Simulation summary

Compound	Symmetry	Theory	B0 [GPa]
HfMoSe3Te	P3m1	rVV10	42